Calculated properties

With rev-vdW-DF2, we obtain for NH<sub>2</sub>NH on Ir(211) in the presence of preadsorbed EtCp (1.6 ligands/nm²) (surface cell area 1.82 nm²) a smallest bond length between N of the adsorbate and Ir of the surface of 2.00 Å, a d(N–H) in the adsorbate of 1.03 Å and a N–N bond distance in the adsorbate of 1.45 Å.
Calculations on anatase TiO2 with 4 Zn for Ti and 8 Ta for Ti in 12 formula units (lowest arrangement found, stress-free, space group P-1) with DD-PBE0 on r2SCAN+rVV10 geometries (remark: not checked against measurements) yield a computed energy gap of 4.77 eV.
With rev-vdW-DF2, we obtain for the band of the Si-O stretch of O bonded to Hf and Si (one mode per cell) at the reacting site after the step O-H* + HfCp2Me2 → O-Hf(C5H5)2Me* + CH4 on α-cristobalite SiO<sub>2</sub>(101) slab bearing 4.9 single silanols (≡Si-OH) per square nanometer of surface (cell area 1.6 nm²) (remark: not checked against measurements; the product may have lower forms) an I<sub>IR</sub> per cell (E ⊥ surface) of 72 km/mol.
With r2SCAN-D4//ωB97X-D3(BJ), we obtain for the gas-phase dissociative electron attachment e⁻ + Hf(vinyl)(NMe2)3 → Hf(NMe2)3⁻ + C2H3 (remark: not checked against measurements) a minimum energy thermochemically required for the reaction at 0 K of 3.55 eV.
With PBEsol ΔSCF on r2SCAN geometries, we obtain for a vacancy–Y defect pair (V<sub>La</sub>–Y<sub>La</sub>) in A-La<sub>2</sub>O<sub>3</sub> (charge -3, atom: Y with 5 O at 2.19 to 2.50 Å, part of the defect) (remark: such values missed their lab check, which had only other elements) an Y 3d XPS chemical shift vs. Y on the La site (q = 0) of -0.52 eV.
With r2SCAN, we obtain for monolayer α-In<sub>2</sub>Se<sub>3</sub>-type Al<sub>2</sub>Se<sub>2</sub>Te whose planes run Se, Al, Se, Al, Te from the bottom (reversed form (fourfold metal above) on the polar form's lattice, polar form being the one with its fourfold metal below) (remark: not checked against measurements) an E<sub>VBM</sub> − E<sub>vac</sub> (top side) of -5.118 eV and a conduction band minimum relative to the top vacuum level of -2.722 eV.
Calculations on an extra carbon atom in an interstitial position near the SiO<sub>2</sub>/SiC(11-20) boundary (4H polytype) (a-SiO<sub>2</sub>, 0.7 Å from interface 2, bonding 1 C + 1 O (charge +2) / 1 O + 2 Si (charge -2)) with r2SCAN (remark: one site in one model; a lower electronic state wasn't relaxed; includes a wider rearrangement of the stack; the defect moves or rebonds away from this site; its depth differs with its charge; the same calculation in HSE06 missed its lab check) yield a spacing of the (q/q−1) and (q+1/q) charge transition levels, U_eff = ε(q/q−1) − ε(q+1/q), at q = -1 of 1.45 eV.
With r2SCAN ΔSCF on r2SCAN+rVV10 geometries, we obtain for an N atom (bonded to 2 C and Ta; N-C 1.45 to 1.46 Å, N-Ta 1.98 Å) of intact adsorbed Ta(NMe2)5 on pristine CoSi<sub>2</sub>(111) terminated by a complete Si–Co–Si triple layer (adsorbed at an areal density of 0.91/nm²) (remark: not checked against measurements; at best metastable, as a reacted form is lower; the hole is probably overscreened in this small cell; a charge-transfer final state, so the main line may lie higher) a core-level N 1s binding-energy shift (relative to N bonded to 2 C and Ta in gaseous Ta(NMe2)5, a mean over 5 such atoms, after adding the adsorbate-free surface's work function) of 1.55 eV and a final-state (screening) part of the N 1s shift (relative to N bonded to 2 C and Ta in gaseous Ta(NMe2)5, a mean over 5 such atoms, after adding the adsorbate-free surface's work function) of -1.16 eV.